DFT (PBEsol) run on Sc3B5As8 (No. 6), C substitutional on As (C(As)) (site 8 of 8), 1 in every 16 substituted finished: electronic DOS in a window of about ±0.4 eV centered on the Fermi energy = 0.320 states/eV per atom
DFT-LDA run on PdAu2Ag2Sb (No. 115), Cd substitutional on Ag (Cd(Ag)) (next to 4 Au and 4 Pd), doped with 25% cadmium finished: unit cell dimension a = 4.089 Å, c = 7.230 Å, average distance from the impurity site to the 8 nearest atoms = 2.809 Å, volumetric strain based on volume per atom = 1.065 %
RPBE run on V2RuCoSi2 (No. 31), (100) surface, 3.7 Å thin film finished: work function φ = 4.38 eV
DFT (r2SCAN) run on barium iodide (BaI2) (No. 157), neutral Ba vacancy (V(Ba)) (site 1 of 2), 27-atom simulation cell finished: average nearest-neighbor outward relaxation at the defect site = 0.037 Å, largest displacement magnitude among host-lattice atoms = 0.287 Å
PET-OMat-S (machine-learned potential) run on CaMgCo4O8 (No. 38) finished: bulk modulus = 168 GPa
DFT-LDA run on Y5Sc3In4N12 (No. 119) (remark: doubtful: it includes the strain energy of another functional's geometry) finished: heat of formation = -1.39 eV atom⁻¹
DFT-LDA run on MoNbSe4 (No. 187) finished: electronic DOS in a window of about ±0.4 eV centered on the Fermi energy = 0.399 states/eV per atom
DFT-LDA run on TaWMo2P4 (No. 25) finished: electronic DOS in a window of about ±0.4 eV centered on the Fermi energy = 0.382 states/eV per atom